[rev-vdW-DF2] reaction Ru(chd)(CO)3* + O* → Ru(cyclo[CH2CHCHCHCHCH])(CO)3* + OH* on Ru(0001) precovered with 7.5 O per nm², 1.59 nm² cell, chd: 1,3-cyclohexadiene (remark: this method missed its lab check on clean surfaces' barriers; the clean surface's cell may differ in width): TS energy shift, covered minus clean surface, gas-referenced = 1.68 eV
[optB88-vdW//rev-vdW-DF2] the reaction MoH2Cp2* → MoH2(cyclo[CCHCHCHCH])(Cp)* + H* on Mo(110) precovered with 4.6 NH per nm², 1.75 nm² cell (remark: the same calculation in rev-vdW-DF2 missed its lab check on clean surfaces' barriers; the clean surface's value is doubtful): TS energy shift, covered minus clean surface, gas-referenced = 0.90 eV